First-principles data

PBE run on HfWO4 (Pc) finished: volume = 11 Å³ per atom
PBEsol run on NbSiAs (100) (P4/nmm), film 6.9 angstroms in thickness finished: surface energy = 2.1 J/m²
LDA run on TiSnSe4 (C2/m), sheet, 1 layer finished: formation energy = -0.6 eV per atom
RPBE run on CoNi2S4 (Fddd), Fe dopant on a Co site, 1-in-4 replacement (remark: doubtful) finished: density of states within about 0.4 eV of the Fermi level = 0.511 states/eV per atom